Calculated properties

| Formula | Space group | Theory | Result |
|---|---|---|---|
| Fr2Na3BrCl4 | No. 8 | r2SCAN | highest Γ-point phonon frequency of the simulation cell 203.5 cm⁻¹; energy relative to the composition-weighted average of Fr2Na3Br5 and Fr2Na3Cl5 in their C2/m forms 2.843 meV per atom |
| ordered YSi0.5Ge0.5 | No. 38 | PET-OMat-S (machine-learned potential) | highest Γ-point phonon frequency of the simulation cell 283.6 cm⁻¹; energy relative to the composition-weighted average of YSi and YGe in their Cmcm forms 11.23 meV per atom |